1. clean MgO(100) surface: r2SCAN ΔSCF on r2SCAN+rVV10 geometries (remark: its calibration, in a metal, may not carry over) bulk-like Mg 2p3/2 binding energy at about 2 Å depth (vacuum-level reference, calibrated using one measured line) 53.14 eV